Simulation summary

compound & space group & system & theory & remark & result \\
\hline
fluorinated α-Al2O3(0001), with 15.3 bridging F per nm² & - & band of the antisymmetric Al-F stretch of F bonded to two Al (mixed with the Al-F stretch of F bonded to two Al; the higher in wavenumber of 2 such; 2 modes per cell), supercell cross-section 1.4 nm² & rev-vdW-DF2 & such values missed their lab check in r2SCAN+rVV10 & harmonic wavenumber (intensity-weighted mean) 565 cm-1 \\
amorphous InGaZnO_x (In/Ga/Zn molar ratio 4/1/1) & - & O atom (bonded to 1 In, 1 Ga and 2 Zn; 3.95 Å from the defect) at an O vacancy with one H 3.2 Å away (charge -1; as H on metal; the missing O was bonded to 2 In, 1 Ga and 1 Zn; the metals nearest to the vacant site are Ga at 1.5 Å, In at 1.9 Å, In at 2.1 Å, Ga at 3.7 Å and In at 3.8 Å) & HSE06 on r2SCAN geometries & such values missed their lab check; a learned potential made the glass; it may ionize in a larger cell; metals trap two of the electrons, and in HSE06 such forms are almost never as stable as charge +1; includes a lasting rearrangement of the glass & quadrupole coupling C_Q of ¹⁷O -3.30 MHz \\
amorphous InGaZnO_x (In/Ga/Zn molar ratio 3/2/1) & - & In atom (bonded to 6 O; 3.95 Å from the defect) at an O vacancy holding one H (charge -1; as H on metal; the missing O was bonded to 2 In, 1 Ga and 1 Zn; nearest metals Zn at 1.8 Å, Ga at 2.0 Å, In at 2.2 Å, In at 2.6 Å and In at 3.3 Å) & LAK on r2SCAN geometries & such values missed their lab check, which had only other elements; a learned potential made the glass; it may ionize in a larger cell; metals trap two of the electrons, and in HSE06 such forms are almost never as stable as charge +1; includes a lasting rearrangement of the glass & quadrupole coupling C_Q of ¹¹⁵In 146 MHz \\
tetragonal Al2Cu & I4/mcm & Ag randomly substituted for Al, 2.9 defects per 100 lattice sites, i.e. 4% of the Al sublattice & LDA on PBEsol geometries & - & density of states at the Fermi level 0.35 states/(eV atom) \\
wurtzite AlN & P63mc & point defect Pt_Al, relaxed off-site Pt configuration, -3 charge state & PBEsol (partly with r2SCAN force constants) + T-matrix & not checked against measurements; the defect's scattering is probably a little low; a charged defect's resonance can depend on the cell's size & lowest resonant phonon-scattering frequency (sharp or broad, from the scattering phase shifts) 1.8 THz \\
gas-phase dissociative ionization e⁻ + Hf(OMe)4(PMe3) → Hf(OMe)4⁺ + PMe3 + 2 e⁻ & - & - & r2SCAN-D4//ωB97X-D3(BJ) & not checked against measurements & thermochemical threshold energy at 0 K 9.26 eV \\
gaseous VCl3(NMe2) & - & name: trichloro(dimethylamido)vanadium & G0W0@ωB97X-D3(BJ)//ωB97X-D3(BJ) & not checked against measurements & binding energy of occupied level 1 (counted from the highest, with levels of like energy grouped) 9.2 eV; binding energy of occupied level 2 (counted from the highest, with levels of like energy grouped) 9.8 eV; binding energy of occupied level 3 (counted from the highest, with levels of like energy grouped) 10.2 eV; binding energy of occupied level 4 (counted from the highest, with levels of like energy grouped) 11.1 eV; binding energy of occupied level 5 (counted from the highest, with levels of like energy grouped) 11.6 eV; binding energy of occupied level 6 (counted from the highest, with levels of like energy grouped) 11.9 eV \\
amorphous InGaZnO_x (In/Ga/Zn molar ratio 2/3/1) & - & Ga atom (neighbours O at 1.80, 1.89 and 1.89 Å; nearest metal In at 2.85 Å; 2.37 Å from the defect) with the most spin in its sphere at an O vacancy holding one H (charge 0; as H on metal; the missing O was bonded to 2 In, 1 Ga and 1 Zn; nearest metals In at 2.0 Å, Zn at 2.2 Å, Ga at 2.4 Å, In at 2.9 Å and Ga at 3.5 Å) & DFT-r2SCAN & a learned potential made the glass; it may ionize in a larger cell; this form is never the stable one in HSE06 & net s spin on the atom (in its PAW sphere) 0.081 electrons; net p spin on the atom (in its PAW sphere) 0.099 electrons; net d spin on the atom (in its PAW sphere) 0.015 electrons \\
α-cristobalite SiO2(101) slab bearing 4.9 single silanols (≡Si-OH) per square nanometer of surface & - & band of the torsion of OH bonded to Si (one mode per cell) at the reacting site after the step O-HfBr3* + NH3 → O-HfBr2(NH2)* + HBr (earlier: HfBr4 binds at O-H and loses Br as HBr), supercell cross-section 1.6 nm² & HSE06-D3(BJ) & not checked against measurements; the product may have lower forms & infrared intensity (per cell, field normal to the surface) 0.1 km/mol \\
reaction ZrBr2* + H* → ZrBr* + HBr* on Si-terminated ZrSi2(021) (axes c < a < b) & - & - & harmonic transition-state theory on optB88-vdW//rev-vdW-DF2 & the same calculation in rev-vdW-DF2 missed its lab check on barriers; only an estimate, as no saddle converged & log10 of the forward rate constant in s⁻¹ (200 °C, per site at unit coverages) -8.8; log10 of the forward rate constant in s⁻¹ (300 °C, per site at unit coverages) -4.9; log10 of the forward rate constant in s⁻¹ (400 °C, per site at unit coverages) -2.1; log10 of the backward rate constant in s⁻¹ (300 °C, per site at unit coverages) 12.6 \\
(-111) face of bare monoclinic HfO2 & - & ordered monolayer of the carboxylic acid C7HF5O2 (R-COOH → RCOO* + H*, R = pentafluorophenyl, H* on a surface anion), molecules packed at 3.44 per nm², 3 to a cell & BEEF-vdW on rev-vdW-DF2 geometries & this kind of calculation missed its lab check; such changes were mostly too negative & change in work function on coating (the step in the vacuum level, with no band bending) -0.25 eV \\
otherwise hydrogen-covered silicon (001)-(2×1) surface with SB steps in the nonrebonded configuration & - & reaction SiCl3* + H* → SiCl2* + HCl(g) (elimination from an adsorbed fragment; the group's Cl leaves with the other site's H) at two neighbouring atoms of a step's edge (Si-SiCl3 and Si-H), periodic surface cell, 4.73 nm² & HSE06-D3(BJ)//r2SCAN+rVV10 & not checked against measurements; the path's product lies well above the lowest & reaction energy (to the separated products) 2.89 eV; reaction energy (to the adsorbed products, before desorption) 2.60 eV; desorption energy of the gaseous product 0.29 eV \\
bare (111)-oriented Rh & - & band of the symmetric Rh-N stretch of N bonded to two C and two Rh (mixed with the motion of the slab's own bonds; one mode per cell) at the reacting site after the step SiMe3(NMe2) → SiMe3* + NMe2*, supercell cross-section 1.0 nm² & rev-vdW-DF2 & not checked against measurements; the product may have lower forms & infrared intensity (per cell, field normal to the surface) 2.1 km/mol \\
a single Cr adatom on bare tetragonal W2N(001), of the β-Mo2N type & - & - & rev-vdW-DF2 & the same calculation in r2SCAN+rVV10 missed its lab check on barriers; the adatom is metastable, as it's lower once it enters or rearranges the surface; it may sink or react before it hops; the surface is metastable, as it has a lower form & hopping diffusion barrier in the easiest direction 0.638 eV \\
zinc-blende AlAs & F-43m & Va_As–C_As center, charge 0, Cs symmetry, local vibrational mode: the 7th highest of 11 found about its light atoms, mostly of atoms other than the defect's C, in a phonon gap & DFT-r2SCAN & the defect has a further local mode, which wasn't calculated & share of the mode's kinetic energy (on an Al 2.04 Å from the defect's C, the higher in share of 2 such) 0.30; share of the mode's kinetic energy (on an Al 2.04 Å from the defect's C, the lower in share of 2 such) 0.29; share of the mode's kinetic energy (on an Al 1.96 Å from the defect's C) 0.07; share of the mode's kinetic energy (on a nearby As, the higher in share of 2 such) 0.04; share of the mode's kinetic energy (on a nearby As, the lower in share of 2 such) 0.04 \\
amorphous In-Ga-O with In:Ga = 2:1 & - & O atom (bonded to 4 In; 3.41 Å from the defect) at an O vacancy (charge +2; the missing O was bonded to 2 In and 1 Ga; nearest metals In at 2.0 Å, In at 2.1 Å, Ga at 2.4 Å, In at 2.9 Å and Ga at 3.4 Å) & HSE06 on r2SCAN geometries & such values missed their lab check; a learned potential made the glass; includes a lasting rearrangement of the glass & quadrupole coupling C_Q of ¹⁷O -3.40 MHz \\